DFT results

[RPBE on rescaled rev-vdW-DF2 geometries] atomic P adsorbed on stepped Rh(211), P areal density 1.4 nm⁻², minimum-energy site (remark: the same calculation in rev-vdW-DF2 missed its lab check on pure metals): P adsorbate formation energy relative to PH3(g) less 3/2 H2(g) (negative means exothermic) = -2.41 eV
[rev-vdW-DF2] atomic F on the Mo(111) surface, 1.9 F atoms/nm², most stable site (remark: this method missed its lab check on pure metals): E_ads(F) with μ_F = E(HF, g) − ½ E(H2, g), negative if exothermic = -1.54 eV
[HSE06-D3(BJ) on r2SCAN+rVV10 geometries] isolated H2O molecule on free-standing 1L h-BN with a 4-atom pore formed by removing one N and its three nearest neighbours, whose 6 rim atoms are each bonded to one H (remark: r2SCAN+rVV10 missed its lab check on the few such cases measured): E(physisorbed system) − E(clean surface) − E(free adsorbate) = -0.360 eV
[r2SCAN+rVV10] clean InAs(001)-β2(2×4), reaction As2(g) → As2* (adsorption of a growth species), 2.96 nm² surface cell (remark: not checked against measurements): energy of the adsorbed system relative to the separated surface and adsorbate = -1.32 eV